Formula & Symmetry & Functional & Bulk modulus B$_0$ [GPa] \\
\hline
LiAg$_3$TiSe$_2$S$_2$ & Cmm2 & GGA-PBEsol & 37 \\